Simulation summary

vdW-DF3-opt2 gives a (100) film of MgZrSb (about 11 Å thick (on the ordered crystal's own axes), with Zn for the outermost Mg) a vacuum work function of 4.17 eV.